MACE-MPA-0 (machine-learned potential) predicts that Ti2Ag (P63/mmc, no. 194) has an atomic volume of 18 A^3/atom.
GGA-PBE predicts that ordered Sc0.5Al0.5N (R-3m, no. 166) has an average electron effective mass of 0.36 mₑ.
GFN1-xTB (tight binding) gives Bi2Se (P-3m1, no. 164) (biaxially strained by +3% in the (10-10) plane, cell otherwise fixed) (remark: doubtful: the cells may differ in a second way, such as a distortion that only some of them made, so their differences needn't come from the stated change) a ΔE vs. the undeformed cell of -2.755 meV per atom and a mean in-plane stress σ_∥ (positive = tensile) of 2.005 GPa.
GGA-PBE gives gamma′-Fe4N (Pm-3m) (spins ferromagnetic) an a of 3.791 angstrom, a mass density of 7.236 g/cc and an average distance from each atom to its closest neighbor of 2.052 angstrom. Experiment gives Fe4N (Pm-3m) a = 3.795 Å. Experiment gives Fe4N (roaldite, γ', Pm-3m) a density of 7.21 g/cm³.
HSE06@PBE gives a sheet of GeBi2Se2Te2 a theoretical direct band gap of 1.161 eV.
GGA-PBEsol predicts that HfZr2TiO8 (C222, no. 21) (+4.5% shear, axes [010] and [100]) (remark: without LO-TO splitting) has a maximum zone-center phonon frequency (no LO-TO splitting) of 810 cm-1.
GGA-PBEsol gives AuBiS2 (Amm2, no. 38) a mass density of 9.177 g/cc, an average distance from each atom to its closest neighbor of 2.656 angstrom, an a of 3.732 angstrom, a cell length b of 3.708 angstrom, a cell length c of 12.29 angstrom and a ⟨d_NN⟩ (Au site, 5-fold coordination) of 2.623 angstrom.
PBE+D3(BJ) predicts that Au2BrF (I41md) has a harmonic mean of the directional hole effective masses of 0.509 mₑ, a G_Hill of 5.35 GPa, a Hill-averaged Young's modulus of 14.95 GPa, an elastic stiffness c11 of 30.34 GPa and an elastic stiffness c12 of 12.74 GPa.
GGA-PBEsol gives Ruddlesden–Popper Na2La2Ti3O10 ((001) plane strained biaxially by +3%) an ε_⊥ (normal to the (001) plane) of -2.569 %.
r2SCAN+D4 predicts that wurtzite ZnS (P63mc) (started as wurtzite) has a theoretical direct band gap of 2.829 eV. In the lab, it shows a band gap of 3.91 eV (2H, 2 K, gap at Gamma).
GGA-PBEsol gives tetragonal VIr (biaxially strained by +1.5% in the (001) plane, cell otherwise fixed) an electronic density of states near the Fermi level (within about 0.2 eV) of 1.117 states/eV per atom, an average electron speed at the Fermi level of 4.266 10⁵ m/s and a mean in-plane stress σ_∥ (positive = tensile) of 9.253 GPa.
PBEsol+D3(BJ) gives a sheet of InGaSSe (+2.4% uniaxial strain in its plane, at right angles to a shortest lattice vector) (remark: doubtful) a CBM depth below vacuum of 4.8 eV.